DFT results

Ca-Ir-Ag compound Ca$_3$IrAg$_2$ [Cmmm, no. 65] by DFT (r2SCAN) → electronic density of states at the Fermi level N(E$_F$) 0.35 per eV per atom
Zn-Ga compound Zn$_3$Ga$_4$ [R$\bar{3}$, no. 148] by DFT (r2SCAN) → electronic density of states at the Fermi level N(E$_F$) 0.35 per eV per atom
Hf2ZrNi3PdAs4 [Pm] by DFT (r2SCAN) → electronic density of states at the Fermi level N(E$_F$) 0.12 per eV per atom
CrWN2 [Amm2] by DFT (r2SCAN) → electronic density of states at the Fermi level N(E$_F$) 0.020 per eV per atom
cementite-type nickel carbide by DFT (r2SCAN) → electronic density of states at the Fermi level N(E$_F$) 0.57 per eV per atom
Mg-Zn compound Mg$_5$Zn$_3$ [C2/m, no. 12] by DFT (r2SCAN) → electronic density of states at the Fermi level N(E$_F$) 0.34 per eV per atom
Sc2InSi [Amm2] by DFT (r2SCAN) → electronic density of states at the Fermi level N(E$_F$) 0.66 per eV per atom
W-phase Zn$_2$MgY by DFT (r2SCAN) → electronic density of states at the Fermi level N(E$_F$) 0.31 per eV per atom
Ca-Zn-In compound Ca$_2$Zn$_2$In [Immm, no. 71] by DFT (r2SCAN) → electronic density of states at the Fermi level N(E$_F$) 0.44 per eV per atom
Nb$_{10}$Si$_3$B$_3$ [Fmm2, no. 42] by DFT (r2SCAN) → electronic density of states at the Fermi level N(E$_F$) 0.24 per eV per atom
mercury vanadium telluride (HgV$_4$Te$_8$) [F$\bar{4}$3m, no. 216] by r2SCAN+rVV10 → electronic density of states at the Fermi level N(E$_F$) 0.30 per eV per atom
MnCo3Pt12 [P4/mmm] by DFT (r2SCAN) → electronic density of states at the Fermi level N(E$_F$) 0.82 per eV per atom